First-principles data

Calculations on the gas-phase dissociative electron attachment e⁻ + GeCl(NMe2)2 → Ge(NMe2)2 + Cl⁻ with PBE0-D3(BJ)//ωB97X-D3(BJ) (remark: not checked against measurements) yield a thermochemical onset at 0 K of -1.18 eV.

Calculations on the reaction NiCl(OH)(g) + e⁻ → NiCl⁺(g) + OH⁻(g) + e⁻ with ωB97M-V//ωB97X-D3(BJ) (remark: not checked against measurements) yield a thermochemical onset at 0 K of 11.15 eV.

Calculations on the gas-phase dissociative ionization e⁻ + Zr(vinyl)(OMe)3 → Zr(OMe)3 + C2H3⁺ + 2 e⁻ with B2GP-PLYP-D3(BJ)//ωB97X-D3(BJ) (remark: not checked against measurements) yield a thermochemical onset at 0 K of 12.04 eV.

With PBE0-D3(BJ)//ωB97X-D3(BJ), we obtain for the gas-phase dissociative electron attachment e⁻ + BMe2(StBu) → BMe(StBu)⁻ + CH3 (remark: not checked against measurements) a thermochemical onset at 0 K of 3.71 eV.

With PBE0-D3(BJ)//ωB97X-D3(BJ), we obtain for the gas-phase electron-impact dissociative ionization e + CuCl(OH) → CuCl⁺ + OH + 2e (remark: not checked against measurements) a thermochemical onset at 0 K of 12.54 eV.

With r²SCAN-D4//ωB97X-D3(BJ), we obtain for the gas-phase dissociative ionization e⁻ + Ta(iPr)Cl4 → Ta(iPr)Cl3⁺ (rearranged) + Cl + 2 e⁻ (remark: not checked against measurements) a thermochemical onset at 0 K of 10.39 eV.

With PBE0-D3(BJ)//ωB97X-D3(BJ), we obtain for the gas-phase dissociative ionization e⁻ + SnMeBr2 → SnBr2⁺ + CH3 + 2 e⁻ (remark: not checked against measurements) a thermochemical onset at 0 K of 10.42 eV.

Calculations on dissociative electron attachment to gas-phase TiCl2(OH)2 yielding Cl⁻ and TiCl(OH)2 with r²SCAN-D4//ωB97X-D3(BJ) (remark: not checked against measurements) yield a thermochemical onset at 0 K of 0.79 eV.